First-principles data

formula  space group  theory  remark  result
Ti2Sr5N6  C2/c  r2SCAN shifted to the HSE06 gap  -  calculated onset energy in excess of the band gap Eg 0.32 eV; photon energy at which the direct absorption coefficient reaches 10 μm⁻¹ 3.44 eV; linear absorption coefficient (direct transitions, 589 nm) 0.00 per μm; ideal PCE at 0.5 μm absorber thickness (direct transitions only) 5.0 %
As2OS2  P-1  r2SCAN+rVV10  -  band gap pressure coefficient -54.4 meV/GPa; calculated bandgap volume deformation potential αV 1.07 eV; calculated slope of the minimum direct gap vs. ln(V/V0) 1.07 eV; K 19.6 GPa
V2BaO2F8  P-1  r2SCAN+rVV10  -  principal component of the electric field gradient at the barium site 3.81 ×10²¹ V/m²; EFG asymmetry parameter η at the Ba site 0.89; absolute value of the nuclear quadrupole coupling constant of barium 21.7 MHz; highest NQR transition frequency for Ba 12.2 MHz; principal component of the electric field gradient at the vanadium site -1.19 ×10²¹ V/m²; EFG asymmetry parameter η at the V site 0.84
KC2N2I  C2/m  HSE06  -  calculated smallest direct gap 5.80 eV; calculated Eg^SOC 5.20 eV; calculated spin-orbit-corrected direct band-gap energy 5.52 eV
Rb2TlAlO4  I-4  HSE06  -  calculated smallest direct gap 3.54 eV; calculated Eg^SOC 3.31 eV; calculated spin-orbit-corrected direct band-gap energy 3.53 eV
Ga3PdBa2  Fmmm  r2SCAN  -  maximum ρλ over the transport axes 55.8 ×10⁻¹⁶ Ω m²
LaY2Ni  Pnma  r2SCAN  -  net magnetization 0.24 μB per atom
In2ZnRh2  Immm  r2SCAN  -  L* value 78; a* coordinate in CIELAB color space -1; yellowness (b*) 10; chroma (C*ab) 10
AgTl2CsBr4  Cmcm  r2SCAN+rVV10  -  principal component of the electric field gradient at the silver site -0.55 ×10²¹ V/m²; EFG asymmetry parameter η at the Ag site 0.72
Zn2Pt2ScCa  P-3m1  r2SCAN  -  shear modulus 21.7 GPa; Young's modulus E 59.7 GPa; Poisson's ratio ν 0.38; calculated density 8.74 g/cc; K 71.7 GPa; universal anisotropy factor AU 1.1
C15H15NO6S  P-1  r2SCAN+rVV10  -  effective electron mass at 6° to the a direction 4.2 m_0; me* at 19° from the (010) plane normal 16 m_0
Ti8IrSi2  C2/m  r2SCAN  -  electron occupation of the 3d subshell per titanium atom 3.0; normalized first moment of the occupied Ti 3d projected density of states about EF -1.57 eV; electron occupation of the 5d subshell per iridium atom 7.9; normalized first moment of the occupied Ir 5d projected density of states about EF -3.55 eV; electron occupation of the 3p subshell per silicon atom 3.2; normalized first moment of the occupied Si 3p projected density of states about EF -3.15 eV
ZrY2Se5  Pnma  r2SCAN  -  effective mass of electrons 0.86 m_0
AgSrGe2  Pnma  r2SCAN  -  average imaginary part of the interband relative permittivity (800–2500 nm) 16
Fe4Cu3NdO12  Im-3  r2SCAN+U  4f moments left out  relative change in magnetic moment per unit volumetric strain, (dM/M)/(dV/V) 0.13; K 209 GPa
MnGeF4  C2/c  r2SCAN+U  -  calculated density 4.12 g/cc